Relaxed structures from a DFT study of C on O's site next to a vacancy of O in Ga2O3 (C2/m)

They can include metastable forms and reference structures, such as a clean host or a free molecule. Learned potentials proposed many of the starting structures, and made any amorphous part.

A periodic cell (CGa68O100, charge +1, net moment 1 μB), relaxed in HSE06:
169
Lattice="-3.3507 -4.5598 -11.2842 -1.3888 -12.1593 5.641 -10.8679 6.0797 -5.6454" pbc="T T T"
Ga -13.507 1.511 -15.275
O -13.04 -4.559 -13.512
O -13.031 -1.485 -13.487
O -13.05 1.501 -13.477
Ga -10.175 -3.041 -12.954
Ga -10.363 -0.074 -12.916
O -9.195 -4.557 -12.654
O -9.228 -1.497 -12.635
Ga -13.544 0.005 -12.371
Ga -13.375 -6.092 -12.349
Ga -13.364 -3.05 -12.35
O -11.508 -6.093 -11.653
O -5.389 -4.564 -11.653
O -11.516 -3.039 -11.633
O -13.546 -7.624 -10.923
O -7.441 -6.087 -10.924
O -13.551 -4.563 -10.935
O -7.439 -3.043 -10.93
O -13.486 -1.451 -10.934
C -9.799 1.459 -10.585
Ga -11.682 -10.656 -10.269
Ga -5.541 -3.044 -10.258
Ga -11.672 -7.635 -10.23
Ga -5.556 -6.083 -10.244
Ga -11.675 -4.626 -10.238
Ga -11.717 1.592 -10.162
Ga -11.69 -1.661 -10.096
O -9.767 -7.621 -9.917
O -3.642 -6.085 -9.887
O -9.774 -4.597 -9.905
O -9.8 -1.604 -9.92
Ga -8.846 -0.013 -9.735
Ga -8.788 -9.143 -9.634
Ga -8.774 -6.109 -9.618
Ga -8.766 -3.088 -9.626
O -11.978 -12.152 -9.086
O -5.91 -7.613 -9.088
O -12.023 -6.125 -9.074
O -5.909 -4.56 -9.099
O -5.86 -1.536 -9.082
O -12.003 -0.046 -9.108
O -12.068 3.082 -9.063
O -11.977 -9.172 -9.042
O -12.071 -3.138 -9.026
O -8.315 -3.068 -7.853
O -8.385 -0.014 -7.936
O -8.421 -12.124 -7.837
O -8.43 -9.174 -7.834
O -8.322 -6.108 -7.841
Ga -5.366 -10.639 -7.308
Ga -11.643 -9.081 -7.261
Ga -5.462 -7.622 -7.32
Ga -11.573 -6.094 -7.296
Ga -5.487 -4.544 -7.326
Ga -11.564 -3.077 -7.256
Ga -5.424 -1.519 -7.306
Ga -11.569 -0.023 -7.309
Ga -11.571 3.055 -7.294
O -10.584 1.514 -7.123
O -4.408 -12.17 -7.026
O -4.402 -9.097 -7.029
O -10.587 -7.616 -6.994
O -4.511 -6.077 -7.035
O -10.571 -4.588 -7.005
O -4.452 -3.058 -7.012
O -10.585 -1.545 -7.035
O -10.582 4.566 -7.006
Ga -8.661 1.504 -6.761
Ga -8.668 -13.671 -6.685
Ga -8.671 -7.618 -6.674
Ga -8.668 -4.579 -6.681
Ga -2.557 -2.994 -6.726
Ga -8.662 -1.526 -6.735
Ga -8.552 -10.65 -6.622
O -10.838 -10.663 -6.447
O -13.014 -8.962 -6.059
O -6.757 -13.695 -6.02
O -6.71 -10.635 -6.016
O -6.772 -7.609 -6.014
O -12.923 -6.045 -6.012
O -6.785 -4.563 -6.004
O -6.784 -1.518 -6.03
O -6.792 1.519 -6.044
O -8.757 -12.197 -5.297
O -8.777 -9.115 -5.294
O -8.825 -6.089 -5.276
O -2.635 -4.635 -5.289
O -8.829 -3.042 -5.291
O -2.741 -1.486 -5.282
O -8.833 0.001 -5.328
O -8.827 3.039 -5.313
Ga -6.912 -12.176 -4.581
Ga -6.91 -9.106 -4.585
Ga -13.094 -7.552 -4.614
Ga -6.935 -6.077 -4.599
Ga -6.946 -3.041 -4.606
Ga -6.954 0.001 -4.619
Ga -6.942 3.028 -4.625
O -5.019 -15.213 -4.267
O -5.009 -12.151 -4.3
O -4.982 -9.098 -4.298
O -11.186 -7.572 -4.274
O -5.004 -6.074 -4.3
O -11.162 -4.551 -4.267
O -5.017 -3.048 -4.289
O -11.15 -1.518 -4.276
O -5.053 0.009 -4.271
O -11.138 1.525 -4.294
Ga -10.256 -9.171 -4.09
Ga -4.043 -13.678 -4.01
Ga -4.024 -10.634 -3.985
Ga -4.011 -7.58 -3.982
Ga -10.176 -6.079 -3.985
Ga -4.029 -4.558 -3.982
Ga -10.16 -3.04 -3.984
Ga -4.062 -1.508 -3.978
Ga -10.154 -0.002 -4.006
Ga -10.149 3.042 -4
O -7.236 -10.634 -3.454
O -7.279 -1.52 -3.453
O -7.246 -7.59 -3.443
O -7.269 -4.561 -3.443
O -7.299 1.524 -3.448
O -9.777 -9.144 -2.293
O -3.621 -13.65 -2.235
O -3.594 -10.628 -2.207
O -3.563 -7.589 -2.207
O -9.702 -6.086 -2.213
O -3.565 -4.557 -2.211
O -9.688 -3.052 -2.212
O -3.6 -1.513 -2.205
O -3.616 1.537 -2.205
Ga -6.814 -10.63 -1.674
Ga -6.812 -7.592 -1.667
Ga -6.823 -4.558 -1.667
Ga -6.819 -1.52 -1.677
O -5.843 -12.152 -1.374
O -5.829 -9.11 -1.379
O -5.829 -6.073 -1.371
O -11.951 -4.565 -1.377
O -5.835 -3.04 -1.382
Ga -10.053 -7.626 -1.101
Ga -10.046 -4.572 -1.054
Ga -3.938 -12.14 -1.05
Ga -3.926 -9.113 -1.045
Ga -3.921 -6.074 -1.042
Ga -3.928 -3.035 -1.049
Ga -3.929 0.006 -1.049
O -8.173 -7.619 -0.391
O -2.029 -6.076 -0.361
O -8.157 -4.573 -0.355
O -2.038 -3.041 -0.356
O -2.046 -9.113 -0.342
O -4.098 -10.623 0.363
O -4.09 -7.589 0.368
O -10.207 -6.087 0.36
O -4.088 -4.568 0.361
Ga -2.194 -4.562 1.04
Ga -2.211 -10.622 1.056
Ga -2.2 -7.594 1.058
O -6.428 -9.126 1.356
O -6.436 -6.093 1.378
Ga -5.438 -10.641 1.654
Ga -5.446 -7.609 1.651
O -2.567 -12.136 2.21
O -2.554 -9.103 2.217
O -2.525 -6.07 2.215
Ga -2.085 -12.153 3.976
Ga -2.064 -9.123 3.98

A periodic cell (CGa68O100, charge +2), relaxed in HSE06:
169
Lattice="-3.3507 -4.5598 -11.2842 -1.3888 -12.1593 5.641 -10.8679 6.0797 -5.6454" pbc="T T T"
Ga -13.429 1.489 -15.251
O -13.087 -4.561 -13.481
O -13.078 -1.514 -13.482
O -13.025 1.521 -13.478
Ga -10.2 0.025 -12.97
Ga -10.208 -3.038 -12.936
O -9.19 -4.559 -12.684
O -9.209 -1.507 -12.684
Ga -13.408 -6.087 -12.341
Ga -13.428 -3.035 -12.335
Ga -13.425 0.016 -12.343
O -11.515 -6.081 -11.673
O -11.531 0.013 -11.667
O -5.373 -4.493 -11.622
O -11.539 -3.038 -11.643
O -13.531 -7.578 -10.933
O -7.413 -6.04 -10.936
O -13.567 -4.537 -10.892
O -13.57 -1.54 -10.899
Ga -11.666 -10.63 -10.254
Ga -11.699 -4.624 -10.311
Ga -11.701 -1.443 -10.314
Ga -11.648 -7.604 -10.242
Ga -5.525 -6.077 -10.223
Ga -5.309 -3.037 -10.199
Ga -11.669 1.538 -10.239
O -9.764 -4.573 -10.021
O -9.767 -1.488 -10.02
O -9.74 -7.558 -9.926
O -3.621 -6.065 -9.903
O -9.751 1.502 -9.919
Ga -8.774 -9.087 -9.635
Ga -8.748 -6.037 -9.619
Ga -8.759 -0.017 -9.612
O -12.03 -12.145 -9.098
O -12.017 -9.109 -9.087
O -5.9 -7.581 -9.082
O -12.022 -6.079 -9.087
O -5.886 -4.507 -9.115
Ga -9.64 -3.03 -9.096
O -5.894 -1.57 -9.114
O -12.021 0.008 -9.09
O -12.009 3.041 -9.078
O -11.676 -3.034 -9.04
O -8.302 -12.024 -7.898
O -8.314 -9.06 -7.862
O -8.325 -6.033 -7.845
O -8.412 -3.031 -7.793
O -8.33 -0.019 -7.837
Ga -5.401 -13.68 -7.272
Ga -5.447 -10.626 -7.292
Ga -11.569 -9.105 -7.308
Ga -5.452 -7.586 -7.301
Ga -11.584 -6.075 -7.305
Ga -5.448 -4.542 -7.314
Ga -5.445 -1.526 -7.317
Ga -11.577 0.004 -7.311
Ga -11.556 3.036 -7.304
Ga -11.636 -3.034 -7.156
O -4.456 -12.147 -6.993
O -10.577 -10.628 -7.024
O -4.465 -9.106 -7.002
O -10.581 -7.582 -7.017
O -4.461 -6.062 -7.03
O -10.589 -4.542 -7.029
O -4.435 -3.034 -7.046
O -10.584 -1.529 -7.029
O -10.579 1.512 -7.012
O -10.566 4.552 -7
Ga -8.673 -13.447 -6.765
Ga -8.67 -10.54 -6.705
Ga -8.671 -7.559 -6.698
Ga -2.524 -3.037 -6.686
Ga -8.67 1.519 -6.692
Ga -8.663 -4.56 -6.62
Ga -8.66 -1.501 -6.617
O -6.777 -13.747 -5.977
O -6.79 -10.646 -5.997
O -12.897 -9.117 -5.997
O -6.79 -7.587 -6.004
O -12.904 -6.065 -5.979
O -6.777 -4.547 -6.008
O -6.774 -1.532 -6.008
O -6.788 1.504 -5.999
O -8.816 -12.192 -5.294
O -8.839 -9.112 -5.287
O -8.837 -6.067 -5.276
O -2.697 -4.561 -5.287
O -2.695 -1.52 -5.286
O -8.841 -0.014 -5.264
O -8.83 3.033 -5.28
O -8.837 -3.043 -5.24
Ga -6.929 -12.163 -4.581
Ga -6.958 -9.123 -4.59
Ga -13.074 -7.597 -4.588
Ga -6.937 -6.091 -4.589
Ga -6.936 -3.054 -4.586
Ga -6.942 0.002 -4.586
Ga -6.95 3.038 -4.598
O -5.019 -12.18 -4.259
O -5.051 -9.133 -4.262
O -11.168 -7.595 -4.258
O -5.03 -6.098 -4.277
O -11.178 -4.56 -4.262
O -5.03 -3.069 -4.291
O -11.186 -1.535 -4.263
O -5.029 -0.011 -4.28
O -11.164 1.52 -4.265
O -4.882 -15.194 -4.245
Ga -3.943 -13.645 -3.953
Ga -4.061 -10.643 -3.964
Ga -10.182 -9.122 -3.981
Ga -4.062 -7.617 -3.971
Ga -10.178 -6.078 -3.976
Ga -4.036 -4.583 -3.995
Ga -10.182 -3.045 -3.96
Ga -4.055 -1.546 -4.026
Ga -10.194 -0.01 -3.974
Ga -10.168 3.034 -3.98
O -7.304 -10.661 -3.439
O -7.296 -7.609 -3.441
O -7.273 -4.575 -3.436
O -7.275 -1.529 -3.446
O -7.285 1.52 -3.433
O -3.551 -1.653 -2.257
O -3.533 -13.665 -2.181
O -3.55 -10.634 -2.201
O -9.711 -9.127 -2.21
O -3.543 -7.651 -2.21
O -9.707 -6.081 -2.21
O -3.564 -4.622 -2.223
O -9.713 -3.04 -2.2
C -3.77 1.521 -1.993
Ga -6.846 -10.655 -1.661
Ga -6.833 -7.611 -1.672
Ga -6.8 -4.58 -1.667
Ga -6.822 -1.539 -1.68
O -5.837 -12.169 -1.4
O -5.851 -9.137 -1.383
O -5.818 -6.107 -1.385
O -11.937 -4.557 -1.354
O -5.818 -3.051 -1.379
Ga -10.034 -7.608 -1.056
Ga -3.908 -6.125 -1.058
Ga -3.907 -3.139 -1.068
Ga -3.909 -0.23 -1.122
Ga -3.924 -12.159 -1.039
Ga -3.965 -9.137 -1.035
Ga -10.02 -4.564 -1.049
O -8.158 -7.609 -0.368
O -2.038 -6.095 -0.355
O -8.142 -4.554 -0.37
O -2.033 -3.032 -0.36
O -2.091 -9.125 -0.287
O -10.183 -6.084 0.343
O -4.104 -10.65 0.361
O -4.099 -7.604 0.358
O -4.078 -4.56 0.354
Ga -2.223 -10.654 1.085
Ga -2.237 -7.596 1.096
Ga -2.197 -4.557 1.051
O -6.425 -9.111 1.365
O -6.419 -6.041 1.352
Ga -5.461 -7.571 1.62
Ga -5.43 -10.64 1.655
O -2.549 -6.067 2.217
O -2.591 -12.152 2.251
O -2.605 -9.139 2.262
Ga -2.036 -12.162 4.003

A periodic cell (CGa68O100), relaxed in HSE06:
169
Lattice="-3.3507 -4.5598 -11.2842 -1.3888 -12.1593 5.641 -10.8679 6.0797 -5.6454" pbc="T T T"
Ga -13.498 -1.531 -15.25
Ga -13.447 1.487 -15.242
O -13.115 -4.586 -13.476
O -13.07 -1.525 -13.465
O -13.025 1.517 -13.464
Ga -10.196 0.025 -12.972
Ga -10.144 -3.037 -12.944
O -9.2 -4.586 -12.673
O -9.211 -1.483 -12.678
Ga -13.484 -6.122 -12.355
Ga -13.422 -3.051 -12.335
Ga -13.423 0.013 -12.333
O -11.548 -6.101 -11.682
O -11.524 -3.05 -11.661
O -11.532 0.013 -11.663
O -5.301 -4.571 -11.441
O -7.418 -6.041 -10.964
O -13.561 -7.588 -10.939
O -13.578 -4.536 -10.903
O -13.567 -1.545 -10.891
Ga -11.678 -10.635 -10.27
Ga -11.663 -7.611 -10.265
Ga -11.699 -4.636 -10.344
Ga -11.692 -1.456 -10.323
Ga -5.529 -6.054 -10.208
Ga -5.325 -3.037 -10.155
Ga -11.664 1.525 -10.234
O -9.772 -4.593 -10.017
O -9.764 -1.501 -10.014
O -9.75 -7.569 -9.927
O -9.743 1.483 -9.922
O -3.611 -6.086 -9.84
Ga -8.784 -9.102 -9.629
Ga -8.73 -6.051 -9.644
Ga -8.73 -0.036 -9.638
O -12.042 -12.144 -9.103
O -12.027 -9.112 -9.097
O -5.902 -7.574 -9.075
O -12.035 -6.083 -9.109
O -11.679 -3.041 -9.062
Ga -9.634 -3.049 -9.103
O -12.02 -0.003 -9.09
O -11.992 3.025 -9.083
O -5.922 -4.506 -9.042
O -5.933 -1.573 -9.04
O -8.285 -12.045 -7.899
O -8.327 -9.084 -7.856
O -8.336 -6.045 -7.853
O -8.416 -3.036 -7.79
O -8.34 -0.017 -7.845
Ga -5.608 -13.768 -7.304
Ga -5.442 -10.664 -7.298
Ga -11.565 -9.106 -7.322
Ga -5.445 -7.603 -7.3
Ga -11.585 -6.074 -7.333
Ga -5.442 -4.55 -7.277
Ga -5.435 -1.53 -7.28
Ga -11.568 0.015 -7.316
Ga -11.558 3.067 -7.3
Ga -11.636 -3.032 -7.181
O -10.584 -4.541 -7.062
O -4.524 -12.223 -7.019
O -10.58 -10.626 -7.032
O -4.463 -9.126 -7.005
O -10.581 -7.582 -7.04
O -4.459 -6.078 -7
O -4.431 -3.042 -7
O -10.58 -1.526 -7.048
O -10.58 1.528 -7.013
O -10.629 4.615 -7.015
Ga -8.642 -13.59 -6.851
Ga -8.664 -10.597 -6.691
Ga -8.673 -7.576 -6.705
Ga -2.522 -3.029 -6.681
Ga -8.669 1.523 -6.695
Ga -8.667 -4.57 -6.622
Ga -8.657 -1.498 -6.621
O -6.78 -10.626 -5.995
O -12.889 -9.126 -6.005
O -6.791 -7.584 -6.009
O -12.897 -6.069 -6.02
O -6.785 -4.552 -5.988
O -6.778 -1.532 -5.991
O -6.79 1.512 -6.01
O -6.698 -13.669 -5.791
O -8.814 -12.199 -5.326
O -8.834 -9.123 -5.289
O -8.845 -6.073 -5.28
O -2.698 -4.565 -5.27
O -2.69 -1.532 -5.286
O -8.826 -0.001 -5.272
O -8.832 3.041 -5.285
O -8.842 -3.043 -5.242
Ga -6.931 -12.183 -4.564
Ga -6.953 -9.134 -4.603
Ga -13.05 -7.617 -4.61
Ga -6.947 -6.089 -4.588
Ga -6.948 -3.044 -4.571
Ga -6.914 0.013 -4.577
Ga -6.929 3.04 -4.604
O -5.048 -9.112 -4.266
O -11.141 -7.622 -4.301
O -5.035 -6.078 -4.269
O -11.175 -4.562 -4.314
O -5.037 -3.047 -4.274
O -11.152 -1.512 -4.31
O -5.017 0.009 -4.279
O -11.149 1.523 -4.26
O -4.893 -15.193 -4.176
O -5.01 -12.148 -4.21
Ga -4.054 -10.62 -3.957
Ga -10.172 -9.142 -3.986
Ga -4.063 -7.596 -3.966
Ga -10.204 -6.084 -3.983
Ga -4.04 -4.559 -3.977
Ga -10.208 -3.046 -3.968
Ga -4.047 -1.52 -4.014
Ga -10.172 -0.002 -3.979
Ga -3.966 -13.633 -3.948
O -7.305 -10.66 -3.432
O -7.299 -7.611 -3.449
O -7.285 -4.572 -3.432
O -7.293 -1.52 -3.441
O -7.295 1.526 -3.433
O -3.537 -13.658 -2.175
O -3.543 -10.61 -2.202
O -9.738 -9.114 -2.207
O -3.559 -7.627 -2.207
O -9.723 -6.079 -2.218
O -3.583 -4.592 -2.205
O -9.729 -3.057 -2.212
O -3.535 -1.629 -2.249
C -3.221 1.529 -2.039
Ga -6.831 -10.654 -1.652
Ga -6.851 -7.606 -1.674
Ga -6.823 -4.573 -1.661
Ga -6.836 -1.536 -1.672
O -5.831 -12.168 -1.388
O -5.854 -9.123 -1.4
O -5.838 -6.099 -1.389
O -11.995 -4.56 -1.37
O -5.837 -3.051 -1.379
Ga -3.886 -0.08 -1.209
Ga -10.1 -7.59 -1.059
Ga -3.924 -6.101 -1.051
Ga -10.095 -4.569 -1.061
Ga -3.919 -12.139 -1.025
Ga -3.969 -9.129 -1.016
Ga -3.918 -3.078 -1.041
O -8.18 -7.601 -0.378
O -2.033 -6.081 -0.366
O -8.172 -4.558 -0.376
O -2.089 -9.103 -0.33
O -2.029 -3.051 -0.35
O -4.107 -10.642 0.348
O -4.103 -7.58 0.348
O -10.208 -6.082 0.343
O -4.088 -4.555 0.361
Ga -2.191 -4.537 1.043
Ga -2.246 -10.648 1.075
Ga -2.209 -7.564 1.065
O -6.428 -6.056 1.349
O -6.416 -9.124 1.353
Ga -5.458 -7.59 1.625
Ga -5.364 -10.634 1.817
O -2.495 -12.202 2.168
O -2.504 -9.081 2.169
O -2.531 -6.047 2.204
Ga -2.225 -12.092 3.981

A periodic cell (CGa68O100, charge +1, net moment 1 μB), relaxed in HSE06:
169
Lattice="-3.3507 -4.5598 -11.2842 -1.3888 -12.1593 5.641 -10.8679 6.0797 -5.6454" pbc="T T T"
Ga -13.408 1.527 -15.12
O -13.079 -4.55 -13.491
O -13.105 -1.489 -13.512
O -13.039 1.52 -13.392
Ga -10.181 -0.006 -12.956
Ga -10.186 -3.038 -12.946
O -9.196 -4.557 -12.667
O -9.185 -1.522 -12.676
Ga -13.419 -6.065 -12.319
Ga -13.41 -3.032 -12.348
Ga -13.423 -0.02 -12.279
O -11.535 -3.032 -11.66
O -11.524 -6.073 -11.634
O -11.513 -0.022 -11.642
O -5.406 -4.558 -11.547
O -13.57 -7.607 -10.924
O -7.466 -6.074 -10.922
O -13.582 -4.569 -10.922
O -7.458 -3.05 -10.931
O -13.581 -1.519 -10.926
Ga -11.652 -10.638 -10.263
Ga -11.694 -7.592 -10.221
Ga -5.629 -6.071 -10.181
Ga -11.699 -4.573 -10.232
Ga -5.619 -3.041 -10.186
Ga -11.678 -1.531 -10.248
Ga -11.665 1.478 -10.243
O -3.619 -5.982 -10.016
O -9.784 -7.613 -9.917
O -9.79 -4.56 -9.922
O -9.77 -1.527 -9.919
O -9.749 1.509 -9.912
Ga -8.768 -9.115 -9.626
Ga -8.82 -6.083 -9.62
Ga -8.798 -3.051 -9.626
Ga -8.768 -0.018 -9.628
O -12.068 -12.133 -9.088
O -12.064 -9.145 -9.099
O -5.868 -7.595 -9.073
O -12.026 -6.086 -9.063
O -12.036 -3.039 -9.097
O -5.886 -1.521 -9.081
O -12.024 -0.008 -9.081
O -12.001 3.071 -9.122
O -5.936 -4.558 -9.034
O -8.293 -12.173 -7.856
O -8.307 -9.124 -7.856
O -8.318 -6.086 -7.859
O -8.324 -3.044 -7.857
O -8.315 -0.003 -7.85
Ga -5.425 -10.662 -7.311
Ga -11.532 -9.14 -7.344
Ga -5.434 -7.612 -7.289
Ga -11.638 -6.084 -7.255
Ga -5.462 -4.57 -7.269
Ga -11.53 -3.025 -7.343
Ga -5.461 -1.524 -7.296
Ga -11.555 0.023 -7.309
Ga -11.585 3.086 -7.335
O -10.527 4.577 -7.094
O -4.46 -12.201 -7.04
O -10.558 -10.661 -7.037
O -4.45 -9.133 -7.013
O -10.575 -7.613 -7.038
O -4.451 -6.081 -7.029
O -10.578 -4.556 -7.031
O -4.469 -3.049 -7.039
O -10.567 -1.498 -7.03
O -10.586 1.562 -7.045
Ga -8.66 -13.687 -6.7
Ga -8.645 -10.649 -6.704
Ga -8.671 -7.602 -6.7
Ga -8.68 -4.569 -6.699
Ga -8.663 -1.523 -6.697
Ga -8.677 1.508 -6.682
Ga -2.582 -3.025 -6.633
O -6.768 -13.718 -6.012
O -6.762 -10.659 -6.014
O -12.884 -9.205 -6.04
O -6.776 -7.604 -6.006
O -6.797 -4.564 -5.989
O -6.788 -1.518 -5.999
O -6.79 1.527 -5.987
C -12.845 -6.082 -5.691
O -8.818 -12.182 -5.291
O -8.804 -9.144 -5.303
O -8.831 -6.084 -5.295
O -8.824 -3.022 -5.294
O -2.779 -1.539 -5.296
O -8.843 0.017 -5.286
O -8.835 3.062 -5.293
O -2.707 -4.563 -5.25
Ga -12.916 -7.764 -4.75
Ga -6.934 -12.161 -4.613
Ga -6.929 -9.123 -4.609
Ga -6.955 -6.078 -4.598
Ga -6.959 -3.039 -4.592
Ga -6.961 0.008 -4.592
Ga -6.964 3.044 -4.584
O -5.005 -15.276 -4.354
O -5.029 -12.18 -4.275
O -5.027 -9.133 -4.265
O -5.04 -6.081 -4.274
O -5.055 -3.052 -4.264
O -11.151 -1.501 -4.273
O -5.057 0.007 -4.259
O -11.157 1.552 -4.291
O -11.066 -7.64 -4.182
O -11.088 -4.521 -4.185
Ga -4.049 -13.702 -3.989
Ga -4.044 -10.657 -3.968
Ga -10.092 -9.166 -3.97
Ga -4.056 -7.604 -3.98
Ga -10.138 -6.073 -3.963
Ga -4.057 -4.564 -3.965
Ga -10.119 -2.992 -3.965
Ga -4.088 -1.525 -3.978
Ga -10.177 0.028 -3.982
Ga -10.186 3.081 -4.01
O -7.29 -10.643 -3.456
O -7.291 -7.601 -3.447
O -7.302 -4.558 -3.433
O -7.302 -1.513 -3.437
O -7.31 1.53 -3.432
O -3.628 -13.691 -2.198
O -3.599 -10.653 -2.186
O -9.639 -9.158 -2.198
O -3.61 -7.593 -2.207
O -9.642 -6.076 -2.195
O -3.578 -4.544 -2.2
O -9.656 -2.997 -2.195
O -3.562 -1.5 -2.217
O -3.563 1.506 -2.223
Ga -6.872 -10.622 -1.674
Ga -6.825 -7.578 -1.677
Ga -6.817 -4.546 -1.667
Ga -6.847 -1.512 -1.661
O -5.892 -12.148 -1.386
O -5.87 -9.11 -1.383
O -5.835 -6.065 -1.372
O -11.918 -4.578 -1.441
O -5.837 -3.023 -1.381
Ga -3.967 -9.11 -1.057
Ga -9.988 -7.63 -1.098
Ga -3.925 -6.069 -1.05
Ga -9.988 -4.524 -1.09
Ga -3.938 0.005 -1.068
Ga -4.025 -12.156 -1.019
Ga -3.927 -3.022 -1.047
O -2.027 -9.026 -0.413
O -8.159 -7.573 -0.356
O -2.033 -6.054 -0.369
O -8.157 -4.567 -0.356
O -2.032 -2.999 -0.368
O -4.163 -10.602 0.341
O -10.31 -6.075 0.32
O -4.089 -7.586 0.359
O -4.08 -4.54 0.36
Ga -2.084 -10.469 0.879
Ga -2.194 -7.554 1.03
Ga -2.195 -4.544 1.032
O -6.45 -9.092 1.388
O -6.409 -6.074 1.378
Ga -5.474 -10.62 1.653
Ga -5.424 -7.595 1.66
O -2.525 -9.143 2.159
O -2.533 -6.065 2.198
Ga -2.106 -9.166 3.947
Ga -1.691 -12.164 4.945

A periodic cell (CGa68O100, charge -1, net moment 1 μB), relaxed in HSE06:
169
Lattice="-3.3507 -4.5598 -11.2842 -1.3888 -12.1593 5.641 -10.8679 6.0797 -5.6454" pbc="T T T"
Ga -13.408 1.509 -15.121
O -13.064 -4.552 -13.49
O -13.099 -1.501 -13.502
O -13.05 1.499 -13.389
Ga -10.186 -0.003 -12.952
Ga -10.188 -3.034 -12.943
O -9.198 -4.553 -12.66
O -9.184 -1.518 -12.668
Ga -13.413 -6.066 -12.319
Ga -13.404 -3.04 -12.34
Ga -13.428 -0.03 -12.27
O -11.531 -3.031 -11.652
O -11.523 -6.07 -11.624
O -5.421 -4.566 -11.553
O -11.511 -0.03 -11.635
O -13.568 -7.605 -10.932
O -7.469 -6.081 -10.919
O -13.579 -4.566 -10.925
O -7.457 -3.043 -10.922
O -13.585 -1.528 -10.918
Ga -11.662 -10.632 -10.258
Ga -11.699 -7.581 -10.195
Ga -5.627 -6.084 -10.187
Ga -11.701 -4.578 -10.204
Ga -5.627 -3.046 -10.178
Ga -11.675 -1.527 -10.243
Ga -11.668 1.492 -10.237
O -3.625 -6.003 -9.996
O -9.782 -7.614 -9.917
O -9.783 -4.559 -9.922
O -9.766 -1.525 -9.914
O -9.747 1.504 -9.915
Ga -8.768 -9.115 -9.625
Ga -8.819 -6.084 -9.614
Ga -8.797 -3.05 -9.619
Ga -8.764 -0.015 -9.628
O -12.085 -12.127 -9.081
O -12.059 -9.14 -9.092
O -5.875 -7.608 -9.074
O -12.024 -3.032 -9.092
O -5.852 -1.52 -9.065
O -12.014 -0.005 -9.075
O -11.977 3.075 -9.124
O -12.003 -6.082 -9.034
O -5.945 -4.571 -9.038
O -8.289 -12.173 -7.859
O -8.293 -9.13 -7.858
O -8.301 -6.086 -7.86
O -8.3 -3.038 -7.857
O -8.304 0.002 -7.853
Ga -5.428 -10.666 -7.314
Ga -11.533 -9.135 -7.333
Ga -5.443 -7.625 -7.289
Ga -5.481 -4.588 -7.272
Ga -11.523 -3.021 -7.334
Ga -5.4 -1.511 -7.277
Ga -11.542 0.028 -7.305
Ga -11.578 3.095 -7.34
Ga -11.629 -6.081 -7.182
O -10.53 4.592 -7.071
O -4.453 -12.198 -7.046
O -10.553 -10.662 -7.039
O -4.447 -9.14 -7.02
O -10.548 -7.623 -7.049
O -4.462 -6.095 -7.025
O -10.549 -4.542 -7.047
O -4.485 -3.081 -7.038
O -10.549 -1.493 -7.033
O -10.573 1.568 -7.04
Ga -8.656 -13.686 -6.7
Ga -8.644 -10.651 -6.704
Ga -8.666 -7.605 -6.702
Ga -8.674 -4.567 -6.701
Ga -8.641 -1.517 -6.7
Ga -8.658 1.513 -6.687
Ga -2.596 -3.045 -6.63
O -6.765 -13.719 -6.016
O -6.764 -10.662 -6.013
O -12.883 -9.222 -6.042
O -6.786 -7.608 -6.006
O -6.807 -4.572 -5.984
O -6.763 -1.507 -6.001
O -6.766 1.522 -5.992
C -12.983 -6.083 -5.803
O -8.81 -12.184 -5.286
O -8.807 -9.155 -5.294
O -8.843 -6.086 -5.296
O -8.818 -3.009 -5.294
O -8.827 0.02 -5.29
O -8.829 3.055 -5.291
O -2.713 -4.607 -5.243
O -2.807 -1.695 -5.249
Ga -12.969 -7.719 -4.791
Ga -6.927 -12.165 -4.61
Ga -6.943 -9.127 -4.598
Ga -6.974 -6.078 -4.593
Ga -6.97 -3.037 -4.583
Ga -6.943 0.012 -4.595
Ga -6.97 3.051 -4.58
O -5.016 -15.311 -4.402
O -5.024 -12.184 -4.302
O -5.044 -9.118 -4.297
O -5.058 -6.082 -4.271
O -11.142 -1.493 -4.278
O -11.151 1.544 -4.287
O -11.091 -7.64 -4.189
O -11.1 -4.511 -4.202
O -5.089 -3.07 -4.238
O -5.045 0.009 -4.244
Ga -4.067 -13.724 -4.017
Ga -4.063 -10.644 -3.99
Ga -10.115 -9.155 -3.972
Ga -4.066 -7.6 -3.977
Ga -10.176 -6.072 -3.979
Ga -4.064 -4.567 -3.968
Ga -10.129 -2.996 -3.972
Ga -4.097 -1.545 -3.974
Ga -10.159 0.026 -3.983
Ga -10.18 3.072 -4.002
O -7.262 -10.656 -3.438
O -7.309 -7.6 -3.448
O -7.326 -4.559 -3.428
O -7.302 -1.504 -3.433
O -7.311 1.53 -3.43
O -3.668 -13.763 -2.244
O -3.632 -10.589 -2.23
O -9.643 -9.149 -2.2
O -3.617 -7.578 -2.208
O -9.649 -6.072 -2.209
O -3.584 -4.543 -2.201
O -9.644 -2.991 -2.203
O -3.574 -1.506 -2.209
O -3.571 1.509 -2.216
Ga -6.81 -10.643 -1.654
Ga -6.845 -7.569 -1.678
Ga -6.826 -4.54 -1.667
Ga -6.852 -1.508 -1.655
O -11.907 -4.564 -1.457
O -5.799 -12.152 -1.354
O -5.882 -9.086 -1.387
O -5.845 -6.059 -1.377
O -5.844 -3.02 -1.377
Ga -3.859 -12.16 -1.053
Ga -3.979 -9.098 -1.051
Ga -9.994 -7.618 -1.1
Ga -9.98 -4.519 -1.1
Ga -3.938 0.003 -1.071
Ga -3.928 -6.064 -1.048
Ga -3.929 -3.024 -1.045
O -2.019 -9.006 -0.42
O -8.17 -7.566 -0.354
O -2.024 -6.046 -0.371
O -8.159 -4.563 -0.354
O -2.029 -3.004 -0.368
O -10.298 -6.072 0.326
O -4.188 -10.445 0.378
O -4.09 -7.543 0.358
O -4.082 -4.537 0.357
Ga -2.122 -10.511 0.834
Ga -2.19 -7.567 1.025
Ga -2.19 -4.553 1.027
O -6.477 -9.073 1.413
O -6.416 -6.071 1.38
Ga -5.476 -10.599 1.654
Ga -5.422 -7.591 1.655
O -2.505 -9.142 2.146
O -2.531 -6.069 2.194
Ga -2.107 -9.16 3.93
Ga -1.703 -12.132 4.944
